- orthorhombic BaSrPdSi3 [Fmmm]: DFT (r2SCAN) interband ε2 (0.5 eV) 39, interband ε2 (0.75 eV) 27, interband ε2 (1 eV) 15, interband ε2 (1.25 eV) 13, interband ε2 (1.5 eV) 13, interband ε2 (2 eV) 7.6